Computed values

Q: What does r2SCAN meta-GGA give for an O atom (bonded to 1 In, 1 Ga and 1 Zn; 3.77 Å from the defect) at an O vacancy holding one H (charge +1; as H on metal; the missing O was bonded to 2 In, 1 Ga and 1 Zn; nearest metals Ga at 1.7 Å, Zn at 2.0 Å, In at 2.6 Å, In at 2.9 Å and Ga at 3.2 Å) in low-density a-InGaZnO4 (ρ = 5.53 g/cm³) (remark: such values missed their lab check; a learned potential made the glass)?
A: The ¹⁷O quadrupole coupling constant (C_Q) is 5.95 MHz and the EFG asymmetry parameter η is 0.53.